Computed values

| crystal | space group | system | functional | result |
|---|---|---|---|---|
| CsTlClI | P4mm | (110) facet, thickness t = 10.2 Å | LDA | computed E_gap 2.6 eV |
| TiSe2 | - | Bi substituting for Ti in a sheet, 14.3% Bi | PBEsol | distance between the outermost atomic planes 3.223 angstrom; average nearest-neighbor distance at the 6-coordinate dopant site 2.844 angstrom; per-atom area change ΔA/A0 5.683 % |
| MgGeP2 | I-42d | - | PET-OMat-S (machine-learned potential) | G_VRH 33.29 GPa; polycrystalline Young's modulus (Hill) 84.94 GPa; C11 100.4 GPa; C12 46.32 GPa; C13 49.23 GPa; C33 80.30 GPa |
| beta-Ta2N | - | (10-10) facet, thickness t = 18.2 Å | r²SCAN | electron work function 4.2 eV |